Computed values

Within PET-MAD-S 1.6 (machine-learned potential), NaZnP (space group P-6m2) is found to have a lowest zone-center optical phonon frequency (negative if imaginary) of 122.2 cm^-1.